crystal	symmetry	functional	photon energy at which the absorption coefficient reaches 10 μm⁻¹ [eV]	reflectivity R(λ = 589 nm) [%]	refractive index n (λ = 589 nm)	optical extinction coefficient at a wavelength of 589 nm	refractive index n (λ = 193 nm)	optical extinction coefficient at a wavelength of 193 nm
Bi₂Ge₂O₇	C2/m	PBEsol	3.457	16.66	2.380	0.004	1.804	1.308